Simulation summary

* cesium manganese phosphide CsMn2P2 (I4/mmm): PBE ΔH_f -0.5 eV per atom
* InVS2Se2 (Cm): LDA (remark: doubtful: it includes the strain energy of another functional's geometry) ΔH_f -0.5 eV per atom
* BaMg3Al2Nb2O12 (I4mm): SevenNet-l3i5 (machine-learned potential) ΔH_f -2.6 eV per atom
* CdCrBO4 (Ccc2): PBE+U ΔH_f -2.1 eV per atom
* Pb2HfZrO6 (I4mm): PBEsol ΔH_f -2.6 eV per atom
* NbMoCo (Ima2): PET-OMat-S (machine-learned potential) ΔH_f -0.1 eV per atom
* LiBiCr4O8 (Imm2): PBE (remark: doubtful: it includes the strain energy of another functional's geometry) ΔH_f -1.8 eV per atom
* CaPbCrNbO6 (F-43m): r²SCAN (remark: doubtful: it includes the strain energy of another functional's geometry) ΔH_f -2.6 eV per atom
* Hg6TeS2Se3 (C2): PBEsol ΔH_f -0.2 eV per atom
* BN (Fm-3m): rVV10 ΔH_f 0.6 eV per atom [measured: BN (phase not stated): formation enthalpy -251 kJ/mol, or -1.3 eV/atom (298 K, fluorine bomb calorimetry)]
* Pb2SeCTe5 (P3m1): SevenNet-0 (machine-learned potential) (remark: doubtful: it includes the strain energy of another functional's geometry) ΔH_f 0.4 eV per atom
* CoNiSi2Sb2 (R3m): PBE ΔH_f 0.0 eV per atom